compound; symmetry; method; result
AcCuIrO5; No. 2; HSE06 hybrid DFT; computed minimum vertical gap between the valence and conduction bands 1.50 eV
Bi2NiTcO6; No. 14; HSE06 hybrid DFT; computed minimum vertical gap between the valence and conduction bands 2.87 eV
CsCuCdCl6; P312; HSE06 hybrid DFT; computed minimum vertical gap between the valence and conduction bands 1.85 eV
C6H10N4; No. 14; HSE06 hybrid DFT; "computed minimum vertical gap between the valence and conduction bands 4.05 eV; computed band gap with SOC 3.83 eV"
BaPt(BO3)2; No. 148; HSE06 hybrid DFT; "computed minimum vertical gap between the valence and conduction bands 4.13 eV; computed band gap with SOC 3.89 eV; computed minimum direct band gap with spin-orbit coupling 4.08 eV"
C9H6IN; No. 14; HSE06 hybrid DFT; "computed minimum vertical gap between the valence and conduction bands 3.19 eV; computed band gap with SOC 3.15 eV; computed minimum direct band gap with spin-orbit coupling 3.15 eV"
La2CoAlO6; No. 148; HSE06 hybrid DFT; "computed minimum vertical gap between the valence and conduction bands 3.99 eV; computed band gap with SOC 3.98 eV"
C15H19CuN3O2; P-1; HSE06 hybrid DFT; computed minimum vertical gap between the valence and conduction bands 2.83 eV